First-principles data

LuSbO4 (No. 65)
functional: mBJ
remark: doubtful
hole mass (harmonic mean over directions): 2.213 m_e

YLiTe2 (No. 164)
functional: SG4
hole mass (harmonic mean over directions): 0.294 m_e
shear modulus (Hill average): 25.86 GPa
Young's modulus (Hill average): 62.37 GPa
elastic constant C11: 73.95 GPa
elastic constant C12: 24.67 GPa

LuGeNO2 (No. 74)
functional: GGA-PBEsol
hole mass (harmonic mean over directions): 0.684 m_e

Au2CaGeS2Se2 (No. 5)
functional: r²SCAN+D3(BJ)
hole mass (harmonic mean over directions): 0.658 m_e

anti-Ruddlesden-Popper Sr4Sb2O (I4/mmm)
functional: optB86b-vdW+U
hole mass (harmonic mean over directions): 0.272 m_e

InSc2LuN4 (No. 139)
functional: r²SCAN
remark: doubtful: two programs disagree under PBEsol
hole mass (harmonic mean over directions): 0.416 m_e

Sc2Te3 (R-3c)
functional: mBJ
hole mass (harmonic mean over directions): 0.218 m_e

GaRb2F5 (No. 123)
functional: HISS
remark: doubtful
hole mass (harmonic mean over directions): 5.727 m_e

MgKN3O6 (No. 146)
functional: GGA-PBEsol
remark: doubtful
hole mass (harmonic mean over directions): 4.257 m_e

Bi2Ca2Sr (No. 164)
functional: r²SCAN+SOC
hole mass (harmonic mean over directions): 0.282 m_e

Ga2CdSe3Te (No. 1)
functional: LDA
hole mass (harmonic mean over directions): 0.261 m_e

MgSr2P2 (No. 36)
functional: r²SCAN
hole mass (harmonic mean over directions): 0.647 m_e
highest zone-centre vibration of the computed cell: 324.6 cm⁻¹

ZrNa2RbKS3Se (No. 8)
functional: GGA-PBEsol
remark: doubtful
hole mass (harmonic mean over directions): 3.618 m_e

ordered Na1.5Li0.5SrSe2 (No. 8)
functional: GGA-PBEsol
hole mass (harmonic mean over directions): 0.637 m_e
shear modulus (Hill average): 18.93 GPa
Young's modulus (Hill average): 47.53 GPa
highest zone-centre vibration of the computed cell: 302.6 cm⁻¹
energy of mixing from Li2SrSe2 and Na2SrSe2 in the P-3m1 structure: 15.51 meV/atom
Poisson's ratio (Hill average): 0.255

InAgSiTe4 (No. 82)
functional: mBEEF
hole mass (harmonic mean over directions): 0.394 m_e

Lu2GeMoO8 (No. 82)
functional: mTASK
remark: doubtful
hole mass (harmonic mean over directions): 4.421 m_e

ordered KSnP0.5Sb0.5 (No. 156)
functional: MS2
remark: doubtful: the gap is so narrow that the bands may be inverted
hole mass (harmonic mean over directions): 0.176 m_e

RbLiO (F-43m)
functional: vdW-DF-cx
remark: doubtful
hole mass (harmonic mean over directions): 2.872 m_e

Ga2ZnSSe3 (No. 1)
functional: r²SCAN
hole mass (harmonic mean over directions): 0.388 m_e

KBrF2 (No. 194)
functional: r²SCAN
hole mass (harmonic mean over directions): 2.269 m_e

CaSr5GeO8 (No. 71)
functional: r²SCAN
remark: doubtful
hole mass (harmonic mean over directions): 1.284 m_e

ZnTiTeO6 (P312)
functional: LDA
remark: doubtful
hole mass (harmonic mean over directions): 2.669 m_e

ordered Sc0.4In0.2Al0.4N (No. 166)
functional: GGA-PBEsol
hole mass (harmonic mean over directions): 0.609 m_e
shear modulus (Hill average): 148.5 GPa
Young's modulus (Hill average): 363.9 GPa
elastic constant C11: 433.9 GPa
elastic constant C12: 128.3 GPa

Ag2SrO2 (No. 141)
functional: r²SCAN
hole mass (harmonic mean over directions): 0.581 m_e

K3H2F (No. 71)
functional: GGA-PBEsol
hole mass (harmonic mean over directions): 1.683 m_e
shear modulus (Hill average): 13.21 GPa
Young's modulus (Hill average): 32.28 GPa
Poisson's ratio (Hill average): 0.222
longitudinal speed of sound in a polycrystal: 4.458 km/s

Al2Ca3Se6 (No. 146)
functional: GGA-PBEsol
remark: doubtful
hole mass (harmonic mean over directions): 2.085 m_e

ordered Mg0.5Cd0.5GeP2 (No. 82)
functional: SCAN
hole mass (harmonic mean over directions): 0.275 m_e

ordered In0.5Ga0.25Al0.25Sb0.25As0.5P0.25 (No. 8)
functional: HSE
hole mass (harmonic mean over directions): 0.140 m_e
energy of mixing from In2GaAlAs3P and In2GaAlSb3P in the Cm structure: 19.93 meV/atom

InAl2P2As (Imm2)
functional: GGA-PBEsol
remark: doubtful
hole mass (harmonic mean over directions): 0.524 m_e

HfSiGe2O8 (C2/m)
functional: r²SCAN
hole mass (harmonic mean over directions): 1.610 m_e

ZnCu2I4 (No. 121)
functional: LDA
hole mass (harmonic mean over directions): 0.517 m_e
shear modulus (Hill average): 13.99 GPa
Young's modulus (Hill average): 36.01 GPa
elastic constant C11: 39.41 GPa
elastic constant C12: 21.98 GPa

RbLa2TlSe4 (P-6m2)
functional: r²SCAN
hole mass (harmonic mean over directions): 1.097 m_e